bare (-111)-oriented monoclinic ZrO2 surface, ordered monolayer of the phosphonic acid C12H24F3O3P (R-PO(OH)2 → RPO3H* + H*, R = 12,12,12-trifluorododecyl, H* on a surface anion), 4.51 molecules per square nanometre, with 2 in the computational cell | rev-vdW-DF2 (remark: not checked against measurements; a proton has passed between the heads, so the equation gives their average form) | ΔE_rxn per molecule (vs uncoated surface + gas, negative if favourable): -3.32 eV | area-normalized reaction energy with respect to the uncoated substrate and the vapor (negative values favorable): -15.0 eV/nm²
clean rutile TiO2(110), ordered monolayer of the thiol C11H24S (R-SH → RS* + H*, R = undecyl, H* on a surface anion), 2.61 molecules per square nanometre, with 1 in the computational cell | rev-vdW-DF2 (remark: not checked against measurements; sensitive to the slab's thickness) | ΔE_rxn per molecule (vs uncoated surface + gas, negative if favourable): -1.69 eV | area-normalized reaction energy with respect to the uncoated substrate and the vapor (negative values favorable): -4.4 eV/nm²